Simulation summary

1. Co<sub>2</sub>Pt<sub>5</sub>Ni<sub>3</sub>(100) surface (C2/m), film 16.3 angstroms in thickness: PET-OMat-S (machine-learned potential) surface energy 2.34 J/m2
2. La2WN4 (Fddd), (010) surface, 5.3 Å film: GGA-PBEsol ionization potential (IP) 4.71 eV
3. Zr2Ti2CrN5 (R3m): r²SCAN unit cell dimension a 3.098 Å, lattice parameter c 37.53 Å
4. VNiGa(10-10) surface (P6<sub>3</sub>/mmc), film 10.7 angstroms in thickness: r²SCAN average nearest-neighbor distance 2.409 Å, film thickness t from the outermost nuclear positions 9.726 Å, minimum interatomic distance 2.310 Å
5. ScIn2GaN4 (Cm): r²SCAN volume per atom 11.5 Å^3/atom
6. Ga7P2As5 (I-4m2), neutral Ga-on-P antisite, 28-atom cell: r²SCAN avg. 1NN radial relaxation around the defect (+ outward, − inward) 0.070 Å, displacement d<sub>max</sub> of the most displaced host atom 0.072 Å
7. InGa<sub>4</sub>AlSb<sub>6</sub> (P2), neutral v<sub>Sb</sub> (next to 4 Ga), 24-site supercell, all Δμ = 0 relative to the elemental phases: r2SCAN+rVV10 (remark: doubtful: it includes the strain energy of another functional's geometry) defect formation enthalpy ΔH<sub>f</sub> 2.98 eV
8. BaSrYTaO6 (I-4): GGA-PBEsol E<sub>form</sub> -3.29 eV per atom
9. CeNi<sub>2</sub>Si<sub>2</sub> (I4/mmm): HSE DOS near E<sub>F</sub> (about ±0.4 eV) 0.590 states/eV per atom
10. YAgAl(11-20) surface (P-6m2), film 6.9 angstroms in thickness: HSE (remark: doubtful: the cells may differ in a second way, such as a distortion that only some of them made, so their differences needn't come from the stated change) E<sub>vac</sub> − E<sub>F</sub> 3.79 eV
11. Ba<sub>3</sub>CaMg<sub>4</sub>Bi<sub>8</sub> (I4mm): r²SCAN volume per atom 33.6 Å^3/atom
12. Li<sub>5</sub>CuO<sub>4</sub> (C2/m), Cd<sub>Cu</sub>, substitution level 1/7: LDA (remark: doubtful: it includes the strain energy of another functional's geometry) ΔE<sub>sub</sub> 0.92 eV
13. Ca<sub>2</sub>MgPt<sub>4</sub>Ge<sub>3</sub> (C222): HSE DOS near E<sub>F</sub> (about ±0.4 eV) 0.391 states/eV per atom
14. RhTeCl (C2/m), sheet, 2 layers: rVV10 electron band mass 0.44 m0
15. Hf<sub>5</sub>Co<sub>2</sub>Au (I4/mcm), Ga<sub>Au</sub>, substitution level 1/4: HSE ΔE<sub>sub</sub> 0.25 eV
16. Y<sub>2</sub>CN<sub>2</sub>O<sub>2</sub>(11-20) surface (P-3m1), film 3.7 angstroms in thickness: r²SCAN ionization potential (IP) 5.39 eV